alpha-RhBi2 by DFT (r2SCAN) → calculated bandgap energy 0.0 eV [expt.: RhBi2 (phase not stated): band gap = 0 eV (a metal, no gap)]
BiOF (Pbcm) by HSE06@PBE → calculated bandgap energy 4.5 eV [expt.: BiOF (P4/nmm): band gap = 3.6 eV (approximate value)]